Q: What does GGA-PBEsol give for a freestanding sheet of Mo2WS3Se3 (remark: doubtful)?
A: The ionization potential (IP) is 5.97 eV.

Task: estimate the LDA result for Ag2In3(0001) surface in P-3m1 (17.5 Å thick) (remark: doubtful).
Answer: electronic density of states near the Fermi level (within about 0.2 eV) 0.326 states/eV per atom

Q: What does MACE-MPA-0 (machine-learned potential) give for HfZrSn2Si4O16 in P-4m2?
A: The formation energy per atom is -2.76 eV/atom.

Task: estimate the LDA result for an I_{Se} center (site 3 of 4) in Hf3ZrSe8 in P-3m1 (1/24 substitution) (remark: doubtful).
Answer: total spin magnetic moment of the cell 0.007 μB and largest local magnetic moment (spin contribution) 0.001 μB

Task: estimate the GGA-PBE result for a (010)-cut slab of IrPt (thickness ≈ 8 Å, Co substituted for the outermost Ir).
Answer: magnetic moment 0.60 μB/atom

Q: What does PBEsol+U give for YSc3AlN5 in Cm?
A: The calculated HOMO-LUMO energy gap ΔEHL is 0.173 eV.

Q: What does r²SCAN give for a (001) film of CsI (about 8 Å thick, with Rb for the outermost Cs)?
A: The CBM depth below vacuum is 1.33 eV.

Q: What does LDA give for a neutral B_{C} center (next to 2 C and 2 N) in BC2N in Pmm2 (vs. pure elements, 32 atoms/cell) (remark: doubtful: it includes the strain energy of another functional's geometry)?
A: The defect formation enthalpy ΔHf is -1.22 eV.

Task: estimate the TPSS result for a neutral N vacancy in NbZrCN in P4/mmm (32-atom cell).
Answer: electronic density of states near the Fermi level (within about 0.4 eV) 0.370 states/eV per atom

Q: What does WC give for a freestanding sheet of Cr2ICl5?
A: The magnetic moment is 0.75 μB/atom.

Q: What does GGA-PBEsol give for GeSi4C(11-20) surface in P3m1 (3.6 Å thick)?
A: The ionization potential (IP) is 4.98 eV.

Q: What does GGA-PBEsol give for dhcp palladium(0001) surface (11.3 Å thick)?
A: The WF is 5.39 eV.
Experiment gives Pd (Fm-3m) a work function of 5 eV (polycrystal, outgassed and annealed at high temperature in high vacuum).

Q: What does PBE+D3(BJ) give for a neutral Se_{S} center (next to 3 Mo) in TaMoS2Se2 in P3m1 (periodic cell with 24 atoms)?
A: The electronic density of states near the Fermi level (within about 0.4 eV) is 0.359 states/eV per atom.

Task: estimate the PET-OMAD-S (machine-learned potential) result for SnPb3Se4 in Pm-3m.
Answer: Debye temperature from elastic wave velocities 182.9 K

Q: What does r²SCAN give for a neutral V_{W} center (next to 3 S and 3 Te) in W2SSeTe2 in P3m1 (vs. pure elements, 24 atoms/cell) (remark: doubtful: it includes the strain energy of another functional's geometry)?
A: The defect formation enthalpy ΔHf is 3.21 eV.

Task: estimate the vdW-DF-C09 result for ScGaN2(11-20) surface in P3m1 (8.5 Å thick).
Answer: ionization potential (IP) 4.27 eV

Task: estimate the LDA result for WNi(110) surface in P4/mmm (7.5 Å thick).
Answer: WF 4.70 eV

Task: estimate the r²SCAN result for Sn substituting for Ga (site 5 of 5) in GaVC2 in P1 (1 in 10).
Answer: calculated largest gap near EF 0.573 eV and calculated HOMO-LUMO energy gap ΔEHL 0.000 eV

Q: What does GGA-PBEsol give for the (11-20) surface of MoRu in P-6m2 (5.5 Å film)?
A: The surface energy γ is 3.04 J m-2.

Task: estimate the GGA-PBEsol result for a Te_{Se} center in copper tantalum selenide in P-43m (1/16 substitution).
Answer: lattice parameter a 5.612 Å, doped-site bond distance d_avg, averaged over the 4 nearest neighbours 2.587 Å and relative change in mean atomic volume 0.953 %

Q: What does HSEsol give for a neutral V_{W} center in MoWSSe3 in P3m1 (periodic cell with 24 atoms) (remark: doubtful)?
A: The total spin magnetic moment of the cell is 0.007 μB.

Task: estimate the r²SCAN result for Lu2Pd2In in P4/mbm.
Answer: lattice parameter a 7.622 Å, unit cell dimension c 3.598 Å, D_calc 10.77 g/cc, mean nearest-neighbor separation 2.832 Å and smallest interatomic separation 2.778 Å

Q: What does r2SCAN+D3(BJ) give for the (11-20) surface of Li3As in P6/mmm (11.3 Å film)?
A: The calculated direct band gap is 1.260 eV.

Task: estimate the WC result for the (001) surface of Hg in Im-3m (3.8 Å film).
Answer: CBM depth below vacuum 3.76 eV

Q: What does GGA-PBEsol give for a (001)-cut slab of Sr2CuO4 (thickness: approx. 12 Å, indexing: ordered cell)?
A: The lattice parameter a is 3.835 Å, the mean nearest-neighbor separation is 2.086 Å and the thickness d from the bottommost to the topmost atom is 9.950 Å.

Task: estimate the GGA-PBEsol result for tetragonal zircon BVO(110) surface (7.7 Å thick).
Answer: surface energy γ 0.57 J m-2

Task: estimate the PBEsol+D3(BJ) result for a freestanding sheet of Ga2SeS.
Answer: calculated VBM–CBM gap 2.27 eV

Q: What does PET-OMat-S (machine-learned potential) give for KRbCu2Cl3Br3 in Cm (remark: doubtful: the cell and its end members may not have kept one structure)?
A: The mixing energy relative to Rb2Cu2Cl3Br3 and K2Cu2Cl3Br3 in the Cm structure is 2.173 meV per atom.

Task: estimate the r2SCAN+rVV10 result for zinc-blende aluminium phosphide(110) surface in F-43m (3.9 Å thick).
Answer: CBM depth below vacuum 3.66 eV

Q: What does GGA-PBE give for the (11-20) surface of SrLi4CTe in R3m (10.6 Å film) (remark: doubtful: the gap is so narrow that the bands may be crossed or inverted)?
A: The calculated VBM–CBM gap is 0.10 eV.

Task: estimate the GGA-PBE result for a neutral H interstitial in MoN in P63/mmc (32-atom cell).
Answer: electronic density of states near the Fermi level (within about 0.4 eV) 0.422 states/eV per atom

Task: estimate the GGA-PBEsol result for a Pt_{Ag} center (site 3 of 4) in AuAg9In2 in P4/mmm (doped with 11.1% platinum).
Answer: electronic density of states near the Fermi level (within about 0.4 eV) 0.318 states/eV per atom